r²SCAN gives Ag2HgGeSeS3 in Cm an rms displacement of S along the a axis at 298 K of 0.144 angstrom, a b-axis RMS displacement of S at 298 K of 0.134 angstrom and a u_rms of S along c at 298 K of 0.133 angstrom.

r²SCAN gives Ti2MnCoPt2Ga2 in P-4m2 an electric field gradient asymmetry η at the gallium nucleus of 0.11.

r²SCAN gives Ca3NS in C2/c a hole effective mass mh* at 3° from the (100) normal of 4.9 mₑ, a m*h,b of 5.8 mₑ and a hole eff. mass (3° from c) of 23 mₑ.

r²SCAN predicts that Li4SnIrO6 in C2 has a principal component of the electric field gradient at the iridium site of -31.3 ×10²¹ V/m², an electric field gradient asymmetry η at the iridium nucleus of 0.07, an abs(CQ) for Ir of 617 MHz and an Ir NQR frequency ν_NQR (highest line) of 309 MHz.

r²SCAN predicts that NiPt5Bi in P4/mmm has an E_above_hull of 71 meV/atom, an electronic density of states at the Fermi level N(EF) of 0.63 per eV per atom, a bare Sommerfeld coefficient of 10.43 mJ/(mol K²) and a SOC-corrected formation energy of -0.013 eV per atom.

r²SCAN+rVV10 with HSE06 band edges predicts that substitutional manganese on the strontium site in Ba3Sr3Sb2N2 in P63/mmc (remark: further charges may be stable) has an E(2+/1+) - E_VBM of 0.13 eV, an E_CBM - E(2+/1+) of 1.21 eV and an E(1+/0) - E_VBM of 0.21 eV.

r²SCAN gives MoO3 in P63 a u_rms of Mo along c at 298 K of 0.057 angstrom, an rms displacement of Mo perpendicular to c at 298 K of 0.073 angstrom, a u_rms of O along c at 298 K of 0.085 angstrom and an rms displacement of O perpendicular to c at 298 K of 0.091 angstrom.

HSE06 predicts that a silicon vacancy in PtSiSb in Pbca (remark: further charges may be stable) has an acceptor ionization energy (0/1−) of 0.22 eV and an E_CBM - E(0/1−) of 0.16 eV.

r²SCAN+rVV10 gives Cs2RbHgCl5 in Cmc21 a principal component of the electric field gradient at the mercury site of -10.0 ×10²¹ V/m² and an electric field gradient asymmetry η at the mercury nucleus of 0.29.

r²SCAN+U+rVV10 gives K2HgMnCl6 in P-1 a principal component of the electric field gradient at the mercury site of 8.72 ×10²¹ V/m² and an electric field gradient asymmetry η at the mercury nucleus of 0.29.

r²SCAN+rVV10 and r²SCAN gives Mg2CdZnSe4 in I-42m a hole effective mass including the polaron correction of 1.3 mₑ.

r²SCAN + spin-orbit coupling predicts that 2H ε-GaSe has an intrinsic Saa(600 K) of -954 μV K⁻¹ and an intrinsic Seebeck coefficient along the c axis at 600 K of 676 μV K⁻¹.